Simulation summary

According to r2SCAN ΔSCF on r2SCAN+rVV10 geometries, a surface Hf atom (bonded to 6 O, and to O of the adsorbate; 1.1 Å below the adsorbate-free surface's top heavy atom) beside reacted hexafluoroacetylacetone (enol) (split into C5HF6O2 (on Hf) and H (on O)) on hydroxylated (001) face of monoclinic-phase HfO2 bearing 7.6 bridging OH groups per square nanometer (coverage 0.95 per nm²) (remark: its lab check passed, but had no case like this; other products may be lower; less sure for a transition metal in a compound) has a Hf 4f7/2 binding energy shift relative to the substrate peak of 0.46 eV, an initial-state term of ΔEB(Hf 4f7/2) relative to the substrate line of 0.31 eV and a final-state relaxation term in BE(Hf 4f7/2) − BE(substrate Hf 4f7/2) of 0.15 eV.